Calculated properties

Calculations on the copper-strontium pair (Cu_{i}–Sr_{Hf}) in monoclinic HfO2 (P2_1/c) (charge +2, spin 1/2, about C1 symmetry, nucleus: Hf with 7 O at 2.01 to 2.45 Å, 2.04 Å from the atom with the most spin) with DD-PBE0 on HSE06 geometries (remark: the isotropic part lacks core polarization) yield an isotropic ¹⁷⁷Hf hyperfine coupling a of -22.9 MHz and an axial ¹⁷⁷Hf hyperfine coupling b (A∥ = a + 2b) of -0.95 MHz.